crystal & case & functional & AMSET-calculated n-type mobility at 300 K along the axis with the second-highest mobility [cm²/Vs] & ratio of POP to total scattering rate for electrons in the pristine crystal at T = 300 K [%] & intrinsic electron–polar-phonon scattering rate at 300 K [per ps] & electron mobility at n = 10¹⁹ cm⁻³ and 300 K (AMSET) [cm²/Vs] & n-type electrical conductivity from AMSET at a carrier density of 10¹⁹ cm⁻³ and T = 300 K [S/cm] & AMSET power factor at 300 K and optimal electron doping along the most favourable axis [μW/(cm K²)] \\
\hline
quaternary Heusler AlCoFeTi & temperature: 300, carriers: electrons, doping: 19 & r2SCAN meta-GGA & 184 & 71 & 7.9 & 122 & 196 & 144.2 \\
3R-AlAgO2 & temperature: 300, carriers: electrons, doping: 19 & r2SCAN meta-GGA & 40 & 77 & 34.5 & 48 & 76 & 9.2 \\